DFT results

crystal  symmetry  system  method  remark  result
orthorhombic GaB3N4  Imm2  under 3 GPa pressure  LDA  -  average electron effective mass 0.45 m_e
orthorhombic Sr2ZrO4  Pbam  -1% equibiaxial strain in (010)  rigid-ion Morse (force field)  -  cell volume per atom 15 Å³/atom
MnFeCo  I4mm  -  PBE  doubtful  lattice constant a 2.464 Å; lattice constant c 10.67 Å; D_calc 8.698 g cm⁻³; average nearest-neighbor distance 2.462 Å; shortest bond length from Fe to its first coordination sphere 2.464 Å; longest Fe–X distance (X = first-shell neighbor) 2.506 Å
tetragonal MoVN2  P4/mmm  -  r²SCAN  doubtful  density of states within about 0.2 eV of the Fermi energy 0.565 states/eV per atom; Fermi velocity averaged over the Fermi surface 4.091 10⁵ m/s; spin polarization near E_F -3.29 %; largest on-site spin moment 1.490 μ_B